Compound & Space group & Functional & Result \\
\hline
CaMgAg$_{4}$In$_{2}$ & R-3m & DFT-r2SCAN & quadrupole coupling size (Mg) 0.326 MHz; highest NQR line (Mg) 0.098 MHz; field gradient Vzz (In) 3.16 ×10²¹ V/m²; field gradient's asymmetry (In) 0.00; quadrupole coupling size (In) 58.9 MHz; highest NQR line (In) 9.82 MHz \\
Zr$_{2}$Co & I4/mcm & DFT-r2SCAN & quadrupole coupling size (Co) 23.3 MHz; highest NQR line (Co) 4.99 MHz \\
PdIn$_{2}$ & I4/mcm & DFT-r2SCAN & quadrupole coupling size (In) 217 MHz; highest NQR line (In) 35.4 MHz \\
MnAsO4 & Cmmm & r²SCAN+U & quadrupole coupling size (As) 29.0 MHz; highest NQR line (As) 14.6 MHz \\
LiPb$_{2}$BiSe$_{4}$ & P2/m & r²SCAN+rVV10 & quadrupole coupling size (Bi) 165 MHz; highest NQR line (Bi) 27.4 MHz \\
Mg$_{2}$Pd$_{5}$In & Pbam & DFT-r2SCAN & quadrupole coupling size (In) 102 MHz; highest NQR line (In) 15.8 MHz \\
double perovskite La$_{2}$MgGeO$_{6}$ & - & DFT-r2SCAN & quadrupole coupling size (Mg) 1.33 MHz; highest NQR line (Mg) 0.398 MHz; field gradient Vzz (Ge) 0.38 ×10²¹ V/m²; field gradient's asymmetry (Ge) 0.00; quadrupole coupling size (Ge) 1.82 MHz; highest NQR line (Ge) 0.303 MHz \\
Mg$_{2}$IrGe & P6$_{3}$/mmc & DFT-r2SCAN & quadrupole coupling size (Ge) 84.5 MHz; highest NQR line (Ge) 14.1 MHz \\
BaMg$_{2}$Ag$_{4}$Zn & R-3m & DFT-r2SCAN & quadrupole coupling size (Mg) 5.70 MHz; highest NQR line (Mg) 1.71 MHz; field gradient Vzz (Zn) 0.71 ×10²¹ V/m²; field gradient's asymmetry (Zn) 0.00; quadrupole coupling size (Zn) 2.10 MHz; highest NQR line (Zn) 0.630 MHz \\
MgV(CO$_{3}$)$_{2}$ & R-3 & r²SCAN+U & quadrupole coupling size (V) 0.737 MHz; highest NQR line (V) 0.158 MHz; field gradient Vzz (C) 3.00 ×10²¹ V/m²; field gradient's asymmetry (C) 0.00; field gradient Vzz (O) 12.4 ×10²¹ V/m²; field gradient's asymmetry (O) 0.89 \\
NaInSeS & I212121 & r²SCAN+rVV10 & quadrupole coupling size (S) 17.0 MHz; highest NQR line (S) 9.32 MHz \\
PaOBrCl & R3m & r²SCAN+rVV10 & quadrupole coupling size (Br) 48.0 MHz; highest NQR line (Br) 24.0 MHz; field gradient Vzz (Cl) 1.67 ×10²¹ V/m²; field gradient's asymmetry (Cl) 0.00; quadrupole coupling size (Cl) 3.30 MHz; highest NQR line (Cl) 1.65 MHz \\